Simulation summary

Q: What does HSEsol+SOC give for a film with its surfaces parallel to the (110) planes of GaGe2Bi (about 8 Å thick)?
A: The calculated bandgap energy is 0.00 eV.